We ran r2SCAN with HSE06 band edges on substitutional C on the O site (C<sub>O</sub>) in ζ-niobium(V) oxide (on the 8f site with 2 Nb neighbours at a mean 1.94 Å, in the growth that favours it most, with chemical potentials relative to the elements of 0 eV for C and -3.19 eV for O) (remark: a lower state may be missing; an unsure finite-size correction; not checked against measurements) and found that its formation energy with Fermi level at valence band top (charge +6) is -14.50 eV and its formation energy with Fermi level in mid gap is -2.32 eV.

We ran transition-state theory on optB88-vdW//r2SCAN+rVV10 on the reaction [C2H3O2]* + Ru(chd)(CO)3 → [C2H3O2]Ru(chd)(CO)2* + CO (Ru(chd)(CO)3 = tricarbonyl(1,3-cyclohexadiene)ruthenium) at a full inhibitor layer of acetic acid (bound by AcOH + OH* → C2H3O2* + H2O; 3.4 per nm²) on amorphous SiO2 with 4.1 OH per nm² (1.45 nm² cell, gas at 10 Pa) (remark: not checked against measurements; from a constrained structure, not a true saddle; one patch of a glass that a learned potential made; the slab has a lower form; with estimated vibrations) and found that its log10 of the net rate per site in s⁻¹, ignoring competing reactions (150 °C) is -10.1, its log10 of the net rate per site in s⁻¹, ignoring competing reactions (250 °C) is -8.2 and its log10 of the net rate per site in s⁻¹, ignoring competing reactions (350 °C) is -6.9.

We ran B3LYP-D4/C-PCM with no outer waters on the aqueous [WO<sub>2</sub>(C<sub>6</sub>H<sub>5</sub>O<sub>7</sub>)(OH)]²⁻ ion (distorted octahedral, singlet, ligand bound by 1 alcohol O and 2 carboxyl O, protonated at carboxyl O; ligand, in any protonation state: citrate) and found that its O-H bond length of the most positive H is 0.970 Å, its zero-point energy is 361.8 kJ/mol and its coordination number of W is 6.

When an O atom (bonded to 1 In, 1 Ga and 2 Zn; 2.84 Å from the defect) at an O vacancy holding one H (charge -1; as H on metal; the missing O was bonded to 1 In, 1 Ga and 2 Zn; nearest metals Zn at 1.9 Å, Ga at 1.9 Å, In at 2.2 Å, Zn at 2.3 Å and Zn at 3.4 Å) in In-Ga-Zn oxide (amorphous, 5:1:6 metal atomic ratio) is calculated with r²SCAN (remark: not checked against measurements; a learned potential made the glass; it may ionize in a larger cell; metals trap two of the electrons, and in HSE06 such forms are almost never as stable as charge +1; without the cell's charged background, about 0.2 eV higher per unit of positive charge; with the core hole its sign may differ), the initial-state O 1s binding-energy shift (relative to its element's mean in the defect-free film) is 0.25 eV and the initial-state O 1s binding-energy shift (relative to the same atom without the defect) is 0.09 eV.

We ran r2SCAN on HSE06 geometries on a vacancy–Ti defect pair (V<sub>N</sub>–Ti<sub>Si</sub>) in β-silicon nitride (charge 0, spin 1/2, on the N site with 3 Si at a mean 1.73 Å, about Cs symmetry, nucleus: Si with 3 N at 1.75 Å, 2.77 Å from the atom with the most spin) (remark: the isotropic part lacks core polarization) and found that its isotropic ²⁹Si hyperfine coupling a is -178 MHz and its axial ²⁹Si hyperfine coupling b (A∥ = a + 2b) is -12.6 MHz.

When TiI on Al-terminated γ-TiAl(110) is calculated with r2SCAN+rVV10//rev-vdW-DF2 (remark: the same calculation in rev-vdW-DF2 missed its lab check; the energy of spin polarization is rev-vdW-DF2's; the slab's lower magnetic state isn't used), the formation energy (against Ti(s), HI(g) and H2(g)) is -1.84 eV.

When the planar-constrained layered hexagonal phase of ZnO with magnesium occupying entire c-axis columns at a cation fraction of 25% (stress-free, Zn36Mg12O48 cell) is calculated with HSE06 on r2SCAN+rVV10 geometries (remark: not checked against measurements), the energy relative to the wurtzite phase is 86.9 meV per formula unit.

When interstitial Al (Al<sub>i</sub>) in monoclinic AuAl [P2<sub>1</sub>/m, No. 11] (Al-Al dumbbell on Al's site, oriented about ⟨010⟩, cell with β = 92°) is calculated with r2SCAN + dilute-defect thermodynamics with r2SCAN vibrations (remark: not checked against measurements), the log10 of the equilibrium concentration per lattice site at 400 °C (stoichiometric crystal) is -13.7, the log10 of the equilibrium concentration per lattice site at 400 °C (0.2 at.% excess Al) is -11.9 and the log10 of the equilibrium concentration per lattice site at 400 °C (0.2 at.% excess Au) is -16.1.